Computed values

r2SCAN run on Cs2RbSbF6 (R3) finished: cell volume per atom = 22.2 Å^3/atom
rMS-RPBEl run on Cu2CoSiS4 (I-42m) (remark: not the ground state) finished: largest local spin magnetic moment μ_spin = 2.341 Bohr magnetons
vdW-DF2 run on SnZnSe2 (R3m) finished: softest optical mode frequency at q = 0 (negative if unstable) = 28.73 cm⁻¹
LAK run on ZrPd2Sn (Fm-3m) finished: electronic density of states near the Fermi level (within about 0.2 eV) = 0.413 states/eV per atom, ⟨vF⟩ = 5.006 10⁵ m/s